Q: What does r2SCAN+U give for Cu2NiO3 (P-1)?
A: The total magnetic moment per atom is 0.00 μB/atom.

Task: estimate the r2SCAN+U result for BaCo2GeO6 (P-1).
Answer: total magnetic moment per atom 0.00 μB/atom

Task: estimate the r2SCAN+rVV10 result for Ru2InSb5 (Pnma).
Answer: total magnetic moment per atom 0.00 μB/atom

Task: estimate the r2SCAN result for U5Co3Ni (P3m1) (remark: the magnetic order is undecided).
Answer: total magnetic moment per atom 0.52 μB/atom